Computed values

[optB88-vdW] (110) YPtGa4 surface (Cmcm, #63), 12.2-Å-thick slab (remark: doubtful: it includes the strain energy of another functional's geometry): surface formation energy = 1.17 J m-2
[r2SCAN meta-GGA] (001) FeRh4 surface (I4/mmm, #139), 9.2-Å-thick slab (remark: not the ground state; doubtful): surface formation energy = 2.74 J m-2
[DFT (PBEsol)] (110) WMnFeAl surface (F-43m, #216), 8.2-Å-thick slab: surface formation energy = 3.08 J m-2
[HSE06 hybrid DFT] (11-20) Nb2CSb surface (R-3m, #166), 6.5-Å-thick slab (remark: doubtful: it includes the strain energy of another functional's geometry): surface formation energy = 2.03 J m-2
[revTPSS] (100) Ca2CrN3 surface (P-1, #2), 14.1-Å-thick slab (remark: doubtful: it includes the strain energy of another functional's geometry): surface formation energy = 1.11 J m-2
[DFT (PBEsol)] (110) Sc5RhGa4 surface (P4/mmm, #123), 7.0-Å-thick slab: surface formation energy = 1.45 J m-2
[DFT (PBEsol)] (10-10) CoCuSn2 surface (P-3m1, #164), 3.4-Å-thick slab: surface formation energy = 1.20 J m-2
[r²SCAN+rVV10] (100) Si2C surface (I-4m2, #119), 9.7-Å-thick slab: surface formation energy = 1.65 J m-2
[rSCAN] (110) GaAlGe surface (F-43m, #216), 11.0-Å-thick slab (remark: doubtful: it includes the strain energy of another functional's geometry): surface formation energy = 0.63 J m-2
[PET-OMat-S (machine-learned potential)] (10-10) Sc4CoPd2Zn surface (R-3m, #166), 4.0-Å-thick slab: surface formation energy = 1.29 J m-2
[r2SCAN meta-GGA] HgBi2 (P-3m1), (10-10) surface, 11.7 Å film: surface formation energy = 0.47 J m-2
[r2SCAN meta-GGA] (11-20) Sc3HfPd4 surface (R-3m, #166), 9.3-Å-thick slab: surface formation energy = 1.34 J m-2
[WC] (010) BiAs3Se6 surface (P21/m, #11), 5.7-Å-thick slab (remark: doubtful: it includes the strain energy of another functional's geometry): surface formation energy = 0.52 J m-2
[r2SCAN meta-GGA] (110) Sc5Ir4Ga surface (P4/mmm, #123), 9.1-Å-thick slab: surface formation energy = 1.71 J m-2
[HSE06 hybrid DFT] (11-20) Ir3Zn surface (P-6m2, #187), 5.4-Å-thick slab (remark: doubtful: it includes the strain energy of another functional's geometry): surface formation energy = 2.71 J m-2
[r2SCAN meta-GGA] Ni6Zn2Ge (P-62m), (10-10) surface, 17.6 Å film: surface formation energy = 1.93 J m-2